Simulation summary

With harmonic transition-state theory on r2SCAN+rVV10//rev-vdW-DF2, we obtain for CH$_3$C(CH)C(CH$_2$)CH$_3$* → CH$_3$C(CH)C(CH)CH$_3$* + H* on Ru(10-11) (remark: the same calculation in rev-vdW-DF2 missed its lab check on barriers) a log10 k$_{fwd}$ (s⁻¹) at 200 °C of 10.4, a log10 k$_{fwd}$ (s⁻¹) at 300 °C of 10.9, a log10 k$_{fwd}$ (s⁻¹) at 400 °C of 11.2 and a log10 of the site-normalized backward rate constant in s⁻¹ at unit coverages, 300 °C of 4.2.